crystal, system, theory, remark, result
bare TiN(100), "reaction Mo(MeCp)(CO)2(NO) → O* + C8H7MoNO2* (Mo(MeCp)(CO)2(NO) = dicarbonyl(methylcyclopentadienyl)(nitrosyl)molybdenum) at a full inhibitor layer of butanethiol (bound by BuSH → C4H9S* + ½ H2; 5.6 per nm²), less one molecule per cell,, 1.78 nm² cell", r2SCAN+rVV10, an unconfirmed saddle; the reference layer relaxed to a lower form, Bader charge of the reacting Ti atom at the transition state 1.97 e; Bader charge of the reacting N atom at the transition state -0.82 e; Bader charge of the reacting O atom at the transition state -0.84 e
"fluorinated anatase TiO2(101), with 10.3 F per nm²", "ligand transfer F* + SiCl4 → Cl* + SiFCl3, which hands Cl to a top Ti atom (originally bonded to 4 O and 2 F), 1.16 nm² cell", r2SCAN+rVV10, -, Bader charge of the reacting Ti atom at the transition state 2.37 e; Bader charge of the reacting F atom at the transition state -0.83 e; Bader charge of the reacting Si atom at the transition state 3.05 e; Bader charge of the reacting Cl atom at the transition state -0.60 e